1. amorphous In-Zn mixed oxide with a molar In-to-Zn ratio of 1:2, In atom (neighbours O at 2.14, 2.16, 2.17, 2.18, 2.24 and 2.31 Å; nearest metal Zn at 3.04 Å; 4.23 Å from the defect) at interstitial H (charge 0; as H on metal; nearest metals Zn at 1.7 Å, In at 2.1 Å, In at 2.5 Å, Zn at 2.9 Å and Zn at 3.0 Å): r2SCAN (remark: a learned potential made the glass; the structure isn't a minimum in HSE06; this method's Ga and In couplings were 30 to 70% too small in two measured radicals; the isotropic part lacks core polarization; this form is never the stable one in HSE06) isotropic hyperfine constant A_iso of ¹¹⁵In -52.1 MHz, smallest-magnitude principal value of the ¹¹⁵In hyperfine tensor -49.5 MHz, ¹¹⁵In A-tensor principal value (middle by absolute value) -53.3 MHz, largest-magnitude principal value of the ¹¹⁵In hyperfine tensor -53.5 MHz
2. bare amorphous InGaZnO4, N atom (bonded to 2 H and C, and to Zn of the surface; donating an H bond to O) of intact adsorbed aniline, coverage 0.86 per nm²: PBEsol ΔSCF on r2SCAN+rVV10 geometries (remark: not checked against measurements; one small patch, and a learned potential made the glass) N 1s binding energy shift relative to N bonded to 2 H and C in gas-phase aniline 1.04 eV
3. reaction Ir(CH2CHCH2)(CO)3(g) + Al(C2H5)3(g) → IrAl(s) + 5/6 CH3CHCH2(g) + 13/4 C2H4(g) + 3 CO(g) + H2(g): CCSD(T) with measured sublimation enthalpies and rev-vdW-DF2's formation energy of the solid heat of reaction at 298 K (ΔH) 1.29 eV
4. niobium gallium carbide MAX phase (P6₃/mmc): r2SCAN + Boltzmann transport with electron-phonon scattering (remark: this method missed its lab check on Hall coefficients for a constant mean free path; so anisotropic that a polycrystal's value can lie far from the mean) low-field ordinary Hall constant at 295 K for a field applied along the a direction (positive if hole-like) -3.49 ×10⁻¹⁰ m³/C, low-field ordinary Hall coeff. (295 K, B ∥ c, n-type negative) 0.069 ×10⁻¹⁰ m³/C, direction-averaged ordinary low-field Hall coefficient R_H at 295 K (negative for electrons) -2.30 ×10⁻¹⁰ m³/C, 295 K Hall mobility calculated from directional means (phonon scattering only) 9.7 cm²/Vs
5. gaseous HCO, name: formyl radical: ωB97M-V without VV10//ωB97X-D3(BJ) (remark: not checked against measurements) mean static electronic polarizability volume α′ 2.59 Å^3
6. the reaction C2H4* → CH2CH* + H* on Al/Rh-terminated RhAl(110): harmonic transition-state theory on RPBE//rev-vdW-DF2 log10 k_fwd (s⁻¹) at 200 °C 4.7, log10 k_fwd (s⁻¹) at 300 °C 6.1, log10 k_fwd (s⁻¹) at 400 °C 7.0, log10 of the reverse rate coefficient in s⁻¹ per surface site at 300 °C, for unit coverages of the reacting species 9.0, log10 of the reaction probability per gas-surface collision at 300 °C -6.6
7. nitrogen substituting for oxygen in amorphous indium gallium zinc oxide (In:Ga:Zn = 10:1:1), O site, first-shell In at 2.15, 2.15, 2.21 and 2.21 Å in the undefected cell: HSE06 (remark: a learned potential made the glass; not checked against measurements, and a related check on crystals missed; one site in one model) reaction energy ΔE for V_O (charge 0) + ½N₂ → filled site (charge -1) with E_F at the conduction band minimum (negative if favourable) 0.18 eV, reaction energy ΔE for V_O (charge +2) + ½N₂ → filled site (charge -1) with E_F at the conduction band minimum (negative if favourable) -0.12 eV
8. cyclo[CH₂CH₂CH₂CH₂CH₂] surface species on ruthenium (0001): optB88-vdW//rev-vdW-DF2 (remark: the same calculation in rev-vdW-DF2 missed its lab check on binding energies) ΔG_ads (harmonic approximation, 200 °C, 10 Pa) 0.45 eV, ΔG_ads (harmonic approximation, 300 °C, 10 Pa) 0.69 eV, ΔG_ads (harmonic approximation, 400 °C, 10 Pa) 0.93 eV
9. GaAl7N8 (Cm), interstitial Na, an ordered alloy: DD-RSH-CAM nearest-neighbor Na-N distance (charge state +1) 2.09 Å
10. gaseous PMe2(NHMe), name: dimethyl(methylamino)phosphine: ωB97M-V without VV10//ωB97X-D3(BJ) (remark: not checked against measurements) mean static electronic polarizability volume α′ 11.2 Å^3
11. P substituting for Ru at the Σ3 (111)[11̄0] symmetric tilt grain boundary in RuAl with the CsCl structure, substitutional at a Ru site 1.2 Å from the GB plane, one solute per 0.62 nm²: r2SCAN (remark: not checked against measurements) impurity segregation energy with respect to a substitutional lattice site in bulk RuAl (negative if bound) -1.79 eV
12. nickel monoaluminide (NiAl) (Pm3̄m), freestanding [100]-oriented nanowire, 0.79 nm in diameter,, 12 atoms per unit cell, composition Al₆Ni₆: r2SCAN (remark: magnetic here, unlike the bulk, perhaps spuriously; functionals differ widely on its moments; its moments gain little, and may vanish with more k-points) electronic density of states at the Fermi energy, N(E_F) 0.557 states/(eV atom)